Compound  Method  log10 of the free hole concentration p in cm⁻³  Acceptor binding energy [eV]  Solid solubility as log10(atoms/cm³)  μ − μ_sat [eV]
GaAs containing 10^19.3 Zn atoms/cm³, grown at 1000 °C and anion richness 0.65 (0 = anion-poor, 1 = anion-rich)  VASP (PBEsol with hybrid band edges)  19.30  0.0223  20.52  -0.575